* CH(ad) + O(ad) → C(ad) + OH(ad) on (110)-oriented Mo: rev-vdW-DF2 (remark: not checked against measurements) reaction energy (each species adsorbed separately) 1.11 eV
* surface reaction CHCHCHCCH* + O* ⟶ CHCCHCHC* + OH* on the Ru(10-11) slab: r²SCAN+rVV10//rev-vdW-DF2 (remark: not checked against measurements) reaction energy (each species adsorbed separately) 0.14 eV